When the (001) surface of PdSb2 in Pa-3 (6.5 Å film) is calculated with GGA-PBEsol, the surface formation energy is 0.75 J m-2. We ran GGA-PBE on CdHgTe<sub>2</sub>(11-20) surface in No. 156 (11.5 Å slab) (remark: doubtful: it includes the strain energy of another functional's geometry) and found that its surface formation energy is 0.13 J m-2. When Pb<sub>2</sub>SSe(11-20) surface in No. 166 (4.2 Å slab) is calculated with GGA-PBEsol, the surface formation energy is 0.27 J m-2. We ran PET-OMat-S (machine-learned potential) on Cu<sub>2</sub>GaAl<sub>2</sub>(11-20) surface in No. 156 (4.1 Å slab) and found that its surface formation energy is 0.93 J m-2. When L12 PdCu<sub>3</sub>(111) surface in No. 221 (6.4 Å slab) is calculated with WC (remark: doubtful: it includes the strain energy of another functional's geometry), the surface formation energy is 1.60 J m-2. When the (11-20) surface of Al2NP in R3m (8.7 Å film) is calculated with GGA-PBEsol (remark: doubtful: it includes the strain energy of another functional's geometry), the surface formation energy is 0.55 J m-2. We ran r²SCAN+rVV10 on VNbO<sub>4</sub>(110) surface in No. 109 (9.4 Å slab) (remark: doubtful: it includes the strain energy of another functional's geometry) and found that its surface formation energy is 1.36 J m-2. When the (100) surface of Pt2GeSi in Pmn21 (3.6 Å film) is calculated with GGA-PBEsol, the surface formation energy is 1.13 J m-2. When TiNiSi<sub>2</sub>(100) surface in No. 31 (3.8 Å slab) is calculated with vdW-DF2 (remark: doubtful: it includes the strain energy of another functional's geometry), the surface formation energy is 1.06 J m-2. We ran PET-OMAD-S (machine-learned potential) on the (0001) surface of β-Ge3N4 in P63/m (4.6 Å film) and found that its surface formation energy is 2.17 J m-2. We ran r²SCAN on PtCo<sub>2</sub>Si<sub>6</sub>(001) surface in No. 71 (17.3 Å slab) and found that its surface formation energy is 1.95 J m-2. When the (100) surface of VO<sub>2</sub>(R) (11.5 Å slab) is calculated with GGA-PBE, the surface formation energy is 0.45 J m-2. When polar orthorhombic ZrO<sub>2</sub>(100) surface (10.5 Å slab) is calculated with vdW-DF-cx (remark: doubtful: it includes the strain energy of another functional's geometry), the surface formation energy is 1.69 J m-2. When ZrO2 (monoclinic, P21/c) is measured, the mean surface energy is 1.9 J/m² (surface enthalpy, derived from calorimetric data). We ran r²SCAN on MoP(11-20) surface in No. 194 (6.4 Å slab) (remark: doubtful: it includes the strain energy of another functional's geometry) and found that its surface formation energy is 2.21 J m-2. We ran GGA-PBE on InAlPSb(11-20) surface in No. 160 (4.3 Å slab) and found that its surface formation energy is 0.28 J m-2. We ran MACE-MPA-0 (machine-learned potential) on HfTa<sub>2</sub>C<sub>3</sub>(10-10) surface in No. 164 (5.5 Å slab) and found that its surface formation energy is 3.39 J m-2.